DFT results

We ran revPBE+D3 on orthorhombic potassium thioantimonate (remark: the highest polar mode's) and found that its TO phonon at Γ is 363 cm⁻¹.
We ran PBE on rock-salt silver fluoride (space group Fm-3m) and found that its TO phonon at Γ is 159 cm⁻¹. Measurements on it find a zone-centre TO phonon of 176 cm⁻¹ (low temperature).
We ran revPBE on calcite-type FeBO3 (space group R-3c) (remark: the highest polar mode's) and found that its TO phonon at Γ is 1133 cm⁻¹.
We ran revPBE on alpha-sodium thioantimonate (remark: the highest polar mode's) and found that its TO phonon at Γ is 370 cm⁻¹.